{"formula": "AsNbO4", "sg": "Pc", "case": "neutral O vacancy (site 1 of 4), 24-atom cell, from the pure elements", "xc": "r2SCAN meta-GGA", "formation energy [eV]": 4.21}
{"formula": "monoclinic BaBiO3", "sg": "C2/m", "case": "La atom occupying a Ba lattice site, 1 in 6", "xc": "r2SCAN meta-GGA", "lattice constant a [Å]": 10.64, "lattice constant b [Å]": 6.180, "lattice constant c [Å]": 6.194, "mean distance from the doped site to its 5 nearest neighbours [Å]": 2.460, "change in volume per atom [%]": 0.346}
{"formula": "Mn2Ni4Zn3", "sg": "C2/m", "case": "(110) face, 9.9 Å film", "xc": "DFT-LDA", "net magnetic moment [μB per atom]": 0.89}
{"formula": "Mg15Sc", "sg": "P-6m2", "xc": "r2SCAN meta-GGA", "lattice constant a [Å]": 6.404, "lattice constant c [Å]": 10.25}